Within HISS, a Cl-for-Se substitution (4-fold site) in W4AlSe8 (space group F-43m, No. 216) (1/16 substitution) (remark: doubtful: the cells may differ in a second way, such as a distortion that only some of them made, so their differences needn't come from the stated change) is found to have a D(E) averaged from about 0.4 eV below to about 0.4 eV above E_F of 0.230 states/eV per atom.